Calculated properties

Compound; Space group; System; Method; Atomic volume [Å³/atom]
NbTaC₂; #123; -; rSCAN; 11.2
Pb₃HgSeTe₃; #160; -; PET-OMat-S (machine-learned potential); 43.1
Zn4SSe2Te; Cm; -; BLYP; 25.6
SnSi₃; #156; -; DFT (r2SCAN); 23.6
zinc-blende SiGe; -; -; DFT (PBE); 22.1
La₂AgPbSi₂; #44; -; DFT (PBEsol); 24.4
Sr₂TiZrS₆; #123; -; DFT (PBEsol); 22.7
SnSiGe₂; #160; ε_biax = +3% in the (0001) plane; SCAN; 26.1